Calculated properties

| formula | space group | case | theory | conduction band minimum below the vacuum level [eV] | lab value |
|---|---|---|---|---|---|
| trigonal Cd1 Pb2 Se2 Te1 | P-3m1, trigonal | (11-20) facet, 8.6 Å film | PBEsol | 3.88 | - |
| Ca2AgAuAs2 | P-6m2 | (11-20) surface, 8.8 Å film | PBEsol | 3.72 | - |
| ZnInGeAs3 | Cm | (010) surface, 8.2 Å film | r2SCAN+D3(BJ)-ATM | 4.42 | - |
| monoclinic Ba1 O3 Ti1 | P21/m, monoclinic | (001) facet, 12.6 Å film | r²SCAN | 1.15 | Ba1 O3 Ti1 (phase not stated): electron affinity = 3.82 eV (conduction band minimum relative to vacuum) |
| trigonal Ca2 Sn1 Te3 | P-3m1, trigonal | (11-20) facet, 8.9 Å film | HSE06 | 2.82 | - |
| monoclinic Cr1 Ge2 Li1 O6 | C2/c, monoclinic | (010) facet, 8.5 Å film | BEEF-vdW | 4.61 | - |
| trigonal Na1 Rh1 S2 | P-3m1, trigonal | (11-20) facet, 10.8 Å film | rev-vdW-DF2 | 4.50 | - |
| monoclinic Cl2 Hg1 O2 Pb2 | C2/m, monoclinic | (110) facet, 11.0 Å film | PBEsol | 3.72 | - |